Computed values

NV (charge state −1, cap = 2 × Ge) in zinc-blende SiC with strain components (0%, +0.6%, 0%) and isotope fractions [¹³C] = 0.9% and [²⁹Si] = 4.7% / r²SCAN hyperfine tensors / nuclear-spin memory qubits per defect center 0.769